First-principles data

Formula	Symmetry	Case	Method	Remark	Result	measured
NaTl(110) surface	#221	10.9 Å film	PBE+D3(BJ)	doubtful: it includes the strain energy of another functional's geometry	surface formation energy 0.47 J/m^2	-
InCu3O2(100) surface	#3	9.1 Å film	GGA-PBEsol	-	mean NN distance 1.901 Å; film thickness (nucleus to nucleus) 7.550 Å; shortest interatomic distance 1.794 Å	-
GdScSi2(110) surface	#38	8.4 Å film	GGA-PBE	-	surface formation energy 1.10 J/m^2	-
Li2NbBiO6(11-20) surface	#148	7.9 Å film	HSE06@PBE	-	IP 8.37 eV	-
tetragonal CsHF2	I4/mcm	neutral Cs vacancy, 32-atom cell, from the pure elements	GGA-PBE	-	ΔE_f 6.36 eV	-
InGaN2	R3m	(11-20) surface, 10.1 Å film	GGA-PBEsol	-	mean NN distance 1.960 Å; film thickness (nucleus to nucleus) 8.817 Å; shortest interatomic distance 1.859 Å	-
Mg2CdO3(100) surface	#12	19.8 Å film	revPBE	doubtful: it includes the strain energy of another functional's geometry	surface formation energy 0.43 J/m^2	-
YH3O3	P63/m	-	LDA	-	formation enthalpy -2.30 eV atom⁻¹	formation enthalpy -1413 kJ/mol, or -2.092 eV/atom (298 K)
Li2ClBr(11-20) surface	#156	12.0 Å film	HSE	-	calculated E_g^dir 6.498 eV	-
InP	-	slab cut parallel to the (110) plane, about 8 Å thick	GGA-PBE	-	workfunction 4.74 eV	-
TiNiSi	P4/nmm	(100) surface, 5.4 Å film	LDA	doubtful: it includes the strain energy of another functional's geometry	surface formation energy 2.90 J/m^2	-
HfSTe	#156	-	rVV10	-	density of states within about 0.2 eV of the Fermi energy 0.225 states/eV per atom; average band velocity magnitude at E_F 3.871 10⁵ m/s	-
HgMg3S2Se2	P3m1	(11-20) surface, 8.3 Å film	r²SCAN	-	surface formation energy 0.45 J/m^2	-
Al2AsSb(11-20) surface	#156	8.4 Å film	LDA	-	calculated E_g^dir 1.311 eV	-
ZnO	#160	under +1% of biaxial strain in the (111) plane	GGA-PBE	-	lattice parameter a 3.299 Å; cell parameter along the c axis 7.935 Å	-
face-centered cubic Co	-	-	MACE-MPA-0 (machine-learned potential)	-	longitudinal acoustic velocity (polycrystalline average) 6.216 km/s; polycrystalline shear wave velocity 3.428 km/s; elastic Debye temperature θ_D 513.0 K	Debye temperature 410 K (cubic); Co (P63/mmc): longitudinal speed of sound 5.88 km/s (293 K); Co (fcc + hcp): transverse speed of sound 2.98 km/s (polycrystal, cast, mixed 33% fcc and 67% hcp)
In2SnSiO7	#8	-	GGA-PBEsol	-	volume per atom 13.3 Å3/atom	-
ZrTi4N5	#71	-	PET-MAD-S 1.6 (machine-learned potential)	-	bulk elastic modulus 244 GPa	-
InGa5AsP2Sb3	Cm	-	WC	-	energy relative to the composition-weighted average of InGa5As3Sb3 and InGa5P3Sb3 in their Cm forms -0.233 meV per atom	-
InGaS2	R3m	neutral Ga-on-In antisite, 28-atom cell	PBE+D3(BJ)	-	mean radial shift ⟨Δr⟩ of the defect's first neighbours (negative if inward) -0.162 Å; greatest distance moved by any host atom 0.170 Å	-
Zn6Se2STe3	#157	-	GGA-PBE	-	volume per atom 25.9 Å3/atom	-
CuZnO2	#156	fluorine on the oxygen site (next to 3 Cu and 1 Zn), 1 in 18	GGA-PBEsol	doubtful: the average over energy may be far from the value at the Fermi level itself, and can even change the other way	density of states within about 0.4 eV of the Fermi energy 0.726 states/eV per atom	-
Mo4S4SeTe3	#6	neutral selenium-on-tellurium antisite defect (site 3 of 3), 24-atom cell	PBE+D3(BJ)	-	calculated maximum gap around the Fermi energy 0.647 eV; calculated occupied-unoccupied gap 0.647 eV	-
CoNiCu	#156	manganese on the copper site, 25% Mn	GGA-PBEsol	-	density of states within about 0.4 eV of the Fermi energy 1.083 states/eV per atom; spin polarization P close to the Fermi level -53.72 %; net spin magnetisation per cell 11.93 Bohr magnetons; largest on-site spin moment 3.176 Bohr magnetons	-
CrGaS2Br2	#25	mercury on the gallium site, 25% Hg	rev-vdW-DF2	-	lattice parameter a 3.604 Å; cell length b 4.747 Å; cell parameter along the c axis 8.219 Å; mean dopant–neighbour distance over the 6 closest atoms 2.738 Å; volume change per atom 3.166 %	-
Cd3HgSe4	#215	-	GGA-PBE	-	elastic Debye temperature θ_D 167.1 K	-
LaSO(110) surface	#64	10.9 Å film	PBE0@PBE	-	calculated E_g^dir 3.713 eV	-
Li2MgZrO4(100) surface	#119	6.3 Å film	HSE	-	electron affinity 1.52 eV	-
Ta3Nb2C5	C2/m	-	r²SCAN	-	density of states within about 0.4 eV of the Fermi energy 0.310 states/eV per atom	-
chalcopyrite AgGaTe2(110) surface	-	4.5 Å film	LDA	-	electron affinity 4.02 eV	-
ZnSnAsP(010) surface	#9	8.1 Å film	r²SCAN	-	surface formation energy 0.72 J/m^2	-
TaNbC	#156	-	LDA	doubtful: the average over energy may be far from the value at the Fermi level itself, and can even change the other way	density of states within about 0.4 eV of the Fermi energy 0.403 states/eV per atom	-